Simulation summary

CrFeSi (chromium iron silicide) (space group F-43m) by MS2 (remark: doubtful: it includes the strain energy of another functional's geometry) -> formation enthalpy 0.0 eV per atom
TaNb3Zn4 intermetallic (space group I4mm) by mBEEF -> formation enthalpy 0.1 eV per atom
Zn3Mg2S4Te (space group R3m) by MACE-MPA-0+D3(BJ) (machine-learned potential) -> formation enthalpy -0.9 eV per atom
HfTi4C5 (hafnium titanium carbide) (space group I4/m) by DFT-LDA (remark: doubtful: it includes the strain energy of another functional's geometry) -> formation enthalpy -0.9 eV per atom
CsRbCu2F6 (cesium rubidium copper fluoride) (space group I422) by PET-MAD-S 1.6 (machine-learned potential) -> formation enthalpy -2.3 eV per atom
MgScAu2Si2 (magnesium scandium gold silicide) (space group P-6m2) by DFT (PBEsol) -> formation enthalpy -0.7 eV per atom
Mn3Co intermetallic (space group Fm-3m) by DFT (r2SCAN) -> formation enthalpy 0.1 eV per atom
HgZn2O3 (mercury zinc oxide) (space group Fdd2) by r2SCAN+D3(BJ)-ATM -> formation enthalpy -1.2 eV per atom
ZrTi2SnSe8 (space group P2/m), sheet, 1 layer by PET-MAD-S 1.6 (machine-learned potential) (remark: doubtful: it includes the strain energy of another functional's geometry) -> formation enthalpy -1.1 eV per atom
RbTl3Ta2S2Br10 (space group Pmm2) by PET-MAD-S 1.6 (machine-learned potential) -> formation enthalpy -1.3 eV per atom
La4Se7S (space group P1) by vdW-DF-cx (remark: doubtful: it includes the strain energy of another functional's geometry) -> formation enthalpy -1.9 eV per atom
La2Sc3 (space group R-3m) by hybrid DFT (HSE06) (remark: doubtful: it includes the strain energy of another functional's geometry) -> formation enthalpy 0.1 eV per atom